DFT results

Formula & Symmetry & Functional & Result \\
\hline
RbSrCl3 & Pnma & r2SCAN+rVV10 & principal component of the electric field gradient at the rubidium site -1.88 ×10²¹ V/m²; η$_{Q}$(Rb) 0.50; magnitude of the Rb quadrupole coupling constant 6.06 MHz; position of the highest-frequency peak in the rubidium NQR spectrum 3.15 MHz; principal component of the electric field gradient at the strontium site -0.64 ×10²¹ V/m²; η$_{Q}$(Sr) 0.89 \\
CsCu$_{3}$S$_{2}$ & #164 & r2SCAN+rVV10 & principal component of the electric field gradient at the cesium site 1.64 ×10²¹ V/m²; η$_{Q}$(Cs) 0.00; magnitude of the Cs quadrupole coupling constant 0.136 MHz; position of the highest-frequency peak in the cesium NQR spectrum 0.029 MHz; principal component of the electric field gradient at the copper site -8.61 ×10²¹ V/m²; η$_{Q}$(Cu) 0.01 \\
C6H17BClN & P21 & r2SCAN+rVV10 & principal component of the electric field gradient at the boron site -2.19 ×10²¹ V/m²; η$_{Q}$(B) 0.84; magnitude of the B quadrupole coupling constant 2.15 MHz; position of the highest-frequency peak in the boron NQR spectrum 1.19 MHz; principal component of the electric field gradient at the nitrogen site -4.35 ×10²¹ V/m²; η$_{Q}$(N) 0.04 \\
Mn$_{2}$Ir$_{5}$SnB$_{2}$ & #127 & DFT-r2SCAN & principal component of the electric field gradient at the manganese site -1.22 ×10²¹ V/m²; η$_{Q}$(Mn) 0.66; magnitude of the Mn quadrupole coupling constant 9.71 MHz; position of the highest-frequency peak in the manganese NQR spectrum 2.72 MHz; principal component of the electric field gradient at the tin site 12.8 ×10²¹ V/m²; η$_{Q}$(Sn) 0.00 \\
YScMg$_{2}$Pd$_{4}$ & #166 & DFT-r2SCAN & principal component of the electric field gradient at the magnesium site 0.33 ×10²¹ V/m²; η$_{Q}$(Mg) 0.00; magnitude of the Mg quadrupole coupling constant 1.59 MHz; position of the highest-frequency peak in the magnesium NQR spectrum 0.478 MHz \\
Y2Pd5Ga & I4mm & DFT-r2SCAN & principal component of the electric field gradient at the yttrium site 2.88 ×10²¹ V/m²; η$_{Q}$(Y) 0.25; principal component of the electric field gradient at the gallium site 3.10 ×10²¹ V/m²; η$_{Q}$(Ga) 0.00; magnitude of the Ga quadrupole coupling constant 12.8 MHz; position of the highest-frequency peak in the gallium NQR spectrum 6.41 MHz \\
La2CuGa3Al4 & P-4m2 & DFT-r2SCAN & principal component of the electric field gradient at the lanthanum site -4.08 ×10²¹ V/m²; η$_{Q}$(La) 0.80; magnitude of the La quadrupole coupling constant 20.3 MHz; position of the highest-frequency peak in the lanthanum NQR spectrum 4.06 MHz; principal component of the electric field gradient at the copper site -4.13 ×10²¹ V/m²; η$_{Q}$(Cu) 0.00 \\
CuFeI$_{4}$ & #82 & r2SCAN+U+rVV10 & principal component of the electric field gradient at the iodine site 28.5 ×10²¹ V/m²; η$_{Q}$(I) 0.94; magnitude of the I quadrupole coupling constant 474 MHz; position of the highest-frequency peak in the iodine NQR spectrum 127 MHz \\
SmCo3Ga2 & P6/mmm & DFT-r2SCAN & principal component of the electric field gradient at the gallium site -9.59 ×10²¹ V/m²; η$_{Q}$(Ga) 0.77; magnitude of the Ga quadrupole coupling constant 39.7 MHz; position of the highest-frequency peak in the gallium NQR spectrum 21.7 MHz \\
CsP$_{2}$AtO$_{8}$ & #12 & DFT-r2SCAN & principal component of the electric field gradient at the cesium site -5.77 ×10²¹ V/m²; η$_{Q}$(Cs) 0.45; magnitude of the Cs quadrupole coupling constant 0.479 MHz; position of the highest-frequency peak in the cesium NQR spectrum 0.100 MHz; principal component of the electric field gradient at the phosphorus site -5.37 ×10²¹ V/m²; η$_{Q}$(P) 0.11 \\
AuGeF$_{6}$ & #2 & r2SCAN+rVV10 & principal component of the electric field gradient at the germanium site -10.3 ×10²¹ V/m²; η$_{Q}$(Ge) 0.04; magnitude of the Ge quadrupole coupling constant 48.7 MHz; position of the highest-frequency peak in the germanium NQR spectrum 8.11 MHz \\
Sr2CaSn9 & P4/mmm & DFT-r2SCAN & principal component of the electric field gradient at the strontium site 0.46 ×10²¹ V/m²; η$_{Q}$(Sr) 0.00; magnitude of the Sr quadrupole coupling constant 3.41 MHz; position of the highest-frequency peak in the strontium NQR spectrum 0.568 MHz; principal component of the electric field gradient at the calcium site -0.28 ×10²¹ V/m²; η$_{Q}$(Ca) 0.00 \\
YAsTe & Pnma & r2SCAN+rVV10 & principal component of the electric field gradient at the tellurium site 5.70 ×10²¹ V/m²; η$_{Q}$(Te) 0.31 \\
Rb$_{2}$NpCl$_{8}$ & #12 & r2SCAN+U & principal component of the electric field gradient at the rubidium site 0.94 ×10²¹ V/m²; η$_{Q}$(Rb) 0.53; magnitude of the Rb quadrupole coupling constant 3.03 MHz; position of the highest-frequency peak in the rubidium NQR spectrum 1.58 MHz \\
CaSc$_{3}$Rh$_{4}$ & #166 & DFT-r2SCAN & principal component of the electric field gradient at the calcium site 0.18 ×10²¹ V/m²; η$_{Q}$(Ca) 0.00; magnitude of the Ca quadrupole coupling constant 0.174 MHz; position of the highest-frequency peak in the calcium NQR spectrum 0.037 MHz \\
La$_{3}$MgCo & #12 & DFT-r2SCAN & principal component of the electric field gradient at the magnesium site -0.19 ×10²¹ V/m²; η$_{Q}$(Mg) 0.79; magnitude of the Mg quadrupole coupling constant 0.913 MHz; position of the highest-frequency peak in the magnesium NQR spectrum 0.250 MHz; principal component of the electric field gradient at the cobalt site -3.62 ×10²¹ V/m²; η$_{Q}$(Co) 0.83 \\
CrMnRh$_{4}$Al$_{2}$ & #123 & DFT-r2SCAN & principal component of the electric field gradient at the chromium site 1.96 ×10²¹ V/m²; η$_{Q}$(Cr) 0.00; magnitude of the Cr quadrupole coupling constant 7.11 MHz; position of the highest-frequency peak in the chromium NQR spectrum 3.56 MHz; principal component of the electric field gradient at the manganese site -0.28 ×10²¹ V/m²; η$_{Q}$(Mn) 0.00 \\
Sc$_{4}$PdAg$_{2}$Ga & #166 & DFT-r2SCAN & principal component of the electric field gradient at the gallium site -1.05 ×10²¹ V/m²; η$_{Q}$(Ga) 0.00; magnitude of the Ga quadrupole coupling constant 4.32 MHz; position of the highest-frequency peak in the gallium NQR spectrum 2.16 MHz \\
C$_{13}$H$_{17}$FO$_{2}$ & #5 & r2SCAN+rVV10 & principal component of the electric field gradient at the fluorine site 27.3 ×10²¹ V/m²; η$_{Q}$(F) 0.16 \\
La2MgIrO6 & R-3 & DFT-r2SCAN & principal component of the electric field gradient at the lanthanum site 9.85 ×10²¹ V/m²; η$_{Q}$(La) 0.30; magnitude of the La quadrupole coupling constant 49.1 MHz; position of the highest-frequency peak in the lanthanum NQR spectrum 10.4 MHz; principal component of the electric field gradient at the magnesium site 0.43 ×10²¹ V/m²; η$_{Q}$(Mg) 0.26 \\
SrAgZn & P-6m2 & DFT-r2SCAN & principal component of the electric field gradient at the zinc site 5.71 ×10²¹ V/m²; η$_{Q}$(Zn) 0.00; magnitude of the Zn quadrupole coupling constant 16.8 MHz; position of the highest-frequency peak in the zinc NQR spectrum 5.05 MHz \\
La3AgSnS7 & P63 & DFT-r2SCAN & principal component of the electric field gradient at the tin site -4.08 ×10²¹ V/m²; η$_{Q}$(Sn) 0.00 \\
CaYRhAg & #99 & DFT-r2SCAN & principal component of the electric field gradient at the calcium site -0.84 ×10²¹ V/m²; η$_{Q}$(Ca) 0.00; magnitude of the Ca quadrupole coupling constant 0.827 MHz; position of the highest-frequency peak in the calcium NQR spectrum 0.177 MHz; principal component of the electric field gradient at the yttrium site 1.17 ×10²¹ V/m²; η$_{Q}$(Y) 0.00 \\
Na3ThF7 & Cm & DFT-r2SCAN & principal component of the electric field gradient at the thorium site 23.1 ×10²¹ V/m²; η$_{Q}$(Th) 0.02; magnitude of the Th quadrupole coupling constant 1738 MHz; position of the highest-frequency peak in the thorium NQR spectrum 521 MHz \\
Rb2VCl4F & P4/mmm & r2SCAN+U+rVV10 & principal component of the electric field gradient at the rubidium site -1.44 ×10²¹ V/m²; η$_{Q}$(Rb) 0.39; magnitude of the Rb quadrupole coupling constant 4.64 MHz; position of the highest-frequency peak in the rubidium NQR spectrum 2.38 MHz; principal component of the electric field gradient at the vanadium site -8.20 ×10²¹ V/m²; η$_{Q}$(V) 0.46 \\
Ti$_{3}$Ni$_{4}$P$_{4}$ & #71 & DFT-r2SCAN & principal component of the electric field gradient at the nickel site 0.54 ×10²¹ V/m²; η$_{Q}$(Ni) 0.77; magnitude of the Ni quadrupole coupling constant 2.12 MHz; position of the highest-frequency peak in the nickel NQR spectrum 1.16 MHz \\
Cs$_{3}$(B$_{12}$H$_{12}$)I & #166 & DFT-r2SCAN & principal component of the electric field gradient at the cesium site -6.49 ×10²¹ V/m²; η$_{Q}$(Cs) 0.29; magnitude of the Cs quadrupole coupling constant 0.538 MHz; position of the highest-frequency peak in the cesium NQR spectrum 0.114 MHz; principal component of the electric field gradient at the iodine site -1.73 ×10²¹ V/m²; η$_{Q}$(I) 0.00 \\
ScMnPd$_{6}$ & #123 & DFT-r2SCAN & principal component of the electric field gradient at the scandium site -0.22 ×10²¹ V/m²; η$_{Q}$(Sc) 0.00; magnitude of the Sc quadrupole coupling constant 1.16 MHz; position of the highest-frequency peak in the scandium NQR spectrum 0.249 MHz; principal component of the electric field gradient at the manganese site -0.09 ×10²¹ V/m²; η$_{Q}$(Mn) 0.00 \\
Mg$_{3}$PdAu & #63 & DFT-r2SCAN & principal component of the electric field gradient at the palladium site -1.63 ×10²¹ V/m²; η$_{Q}$(Pd) 0.12; magnitude of the Pd quadrupole coupling constant 26.0 MHz; position of the highest-frequency peak in the palladium NQR spectrum 7.77 MHz \\
HgZrF$_{5}$ & #14 & DFT-r2SCAN & principal component of the electric field gradient at the zirconium site -5.80 ×10²¹ V/m²; η$_{Q}$(Zr) 0.55; magnitude of the Zr quadrupole coupling constant 24.7 MHz; position of the highest-frequency peak in the zirconium NQR spectrum 7.04 MHz \\
La$_{4}$O$_{3}$N & #221 & DFT-r2SCAN & principal component of the electric field gradient at the oxygen site 0.50 ×10²¹ V/m²; η$_{Q}$(O) 0.00; magnitude of the O quadrupole coupling constant 0.312 MHz; position of the highest-frequency peak in the oxygen NQR spectrum 0.094 MHz; principal component of the electric field gradient at the nitrogen site 0.00 ×10²¹ V/m² \\
CaBi(BO3)2 & R-3 & DFT-r2SCAN & principal component of the electric field gradient at the oxygen site -6.61 ×10²¹ V/m²; η$_{Q}$(O) 0.95; magnitude of the O quadrupole coupling constant 4.09 MHz; position of the highest-frequency peak in the oxygen NQR spectrum 1.09 MHz \\